Computed values

VTiSiC3 (space group P3m1), at 1.5 GPa
functional: r²SCAN
lowest optical phonon at the zone centre (negative if imaginary): 106.6 cm⁻¹

MoGaO3 (space group P2_1/m)
functional: r²SCAN
remark: not the ground state
volume: 12.8 Å³/atom

NbWMo4 (space group Cmm2)
functional: WC
density of states within about 0.2 eV of the Fermi level: 0.511 states/eV per atom

In2Au3Sb5 (space group R3m)
functional: r²SCAN
calculated band gap: 0.00 eV